Simulation summary

Task: estimate the PET-MAD-S 1.6 (machine-learned potential) result for Ga_Au^{×} (site 2 of 4) in Sn3Ga3Au4 (P3m1) (40-atom cell, chemical potentials of the pure elements).
Answer: formation energy 0.71 eV

Task: estimate the hybrid DFT (HSE06) result for V_Ti^{×} in Al2AgTi (I-4m2) (36-atom cell, chemical potentials of the pure elements) (remark: doubtful: it includes the strain energy of another functional's geometry).
Answer: formation energy 1.32 eV

Task: estimate the DFT (PBEsol) result for Ga_V^{×} in L21 GaRu2V (32-atom cell, chemical potentials of the pure elements).
Answer: formation energy 0.66 eV

Q: What does vdW-DF2 give for V_Mn^{×} (site 2 of 2) in Bi2MnSr (C2) (32-atom cell, chemical potentials of the pure elements) (remark: doubtful: it includes the strain energy of another functional's geometry)?
A: The formation energy is -0.47 eV.